At the PBEsol level, GaAl$_3$As$_3$Sb (No. 160) shows a bulk modulus of 66 GPa.